Formula & Symmetry & Case & Theory & Remark & Result \\
\hline
(11$\bar{2}$0) MnFeNi surface & #156 & 6.1 Å film & GGA-PBE & doubtful & mean density of states in a window of roughly ±0.2 eV centred on E$_F$ 1.596 states/eV per atom \\
GeSi$_2$N$_4$ & #11 & O substituting for N (O$_\text{N}$) (site 3 of 4), 1 in 16 & WC & - & computed largest gap near E$_F$ 1.932 eV; computed occupied-unoccupied gap 0.000 eV \\
ScInGaAlS$_6$ & #146 & Zn substituting for Ga (Zn$_\text{Ga}$), 1 in 4 & HSE & - & computed largest gap near E$_F$ 1.912 eV; computed occupied-unoccupied gap 0.260 eV; net spin magnetic moment per cell 1 μB; highest spin moment of any atom 0.061 μB \\
(100) NbW surface & #65 & 9.6 Å film & GGA-PBEsol & - & mean density of states in a window of roughly ±0.2 eV centred on E$_F$ 1.247 states/eV per atom \\
ordered In$_{0.5}$Al$_{0.5}$Sb & #160 & Hg substituting for Al (Hg$_\text{Al}$), 1 in 7 & GGA-PBEsol & - & lattice parameter a 4.479 Å; unit-cell edge length c 22.10 Å; ⟨d$_{NN}$⟩ (dopant site, 4-fold coordination) 2.779 Å; volumetric strain based on volume per atom 0.573 % \\
(001) rock salt YN surface & #225 & 7.4 Å film & r²SCAN & - & γ$_{surf}$ 1.16 J m-2 \\
Tl$_2$VCS & #187 & N substituting for C (N$_\text{C}$), 1 in 7 & r²SCAN & - & mean density of states in a window of roughly ±0.4 eV centred on E$_F$ 0.240 states/eV per atom; spin polarization near the Fermi level 46.39 %; net spin magnetic moment per cell 7.569 μB; highest spin moment of any atom 1.105 μB \\
Ta2NbGe3Si3 & C2 & (001) surface, 6.7 Å film & MACE-MPA-0 (machine-learned potential) & - & γ$_{surf}$ 1.61 J m-2 \\